DFT results

Cu3TaSe4(100)/GaAs(100), lattice match 2
functional: r2SCAN+rVV10 with HSE06 band edges
VBM of Cu3TaSe4 relative to GaAs: -1.20 eV
CBM of Cu3TaSe4 relative to GaAs: -0.107 eV

MgO(100)/CaO2H2(0001)
functional: r2SCAN+rVV10 with HSE06 band edges
VBM of MgO relative to CaO2H2: 0.609 eV
CBM of MgO relative to CaO2H2: 1.16 eV

Pnnm RuSb2(101) on Fm-3m Rb2PtCl6(100)
functional: r2SCAN+rVV10 with HSE06 band edges
VBM of RuSb2 relative to Rb2PtCl6: 2.64 eV
CBM of RuSb2 relative to Rb2PtCl6: 0.150 eV

Ca2Ta2O7(110)/InP(110)
functional: r2SCAN+rVV10 with HSE06 band edges
VBM of Ca2Ta2O7 relative to InP: -0.674 eV
CBM of Ca2Ta2O7 relative to InP: 1.66 eV

Zn3P2(100)/DyNiSb(110)
functional: r2SCAN+rVV10 with HSE06 band edges
remark: 4f levels left out
VBM of Zn3P2 relative to DyNiSb: -0.273 eV
CBM of Zn3P2 relative to DyNiSb: 0.466 eV

Fm-3m LaN(100) on P63/m Si3N4(10-10)
functional: r2SCAN+rVV10 with HSE06 band edges
VBM of LaN relative to Si3N4: 1.05 eV
CBM of LaN relative to Si3N4: -4.09 eV

CaS(100)/Pr2O2S(01-11)
functional: r2SCAN+rVV10 with HSE06 band edges
remark: 4f levels left out
VBM of CaS relative to Pr2O2S: 0.477 eV
CBM of CaS relative to Pr2O2S: -0.00311 eV

F-43m InP(111)B on R-3m Sb2Te2Se(0001)
functional: r2SCAN+rVV10 with HSE06 band edges
VBM of InP relative to Sb2Te2Se: 0.00560 eV
CBM of InP relative to Sb2Te2Se: 1.18 eV